Computed values

O14 Rb2 Te2 U3 (P-1) was studied in r2SCAN+rVV10, where its bulk modulus equals 36 GPa.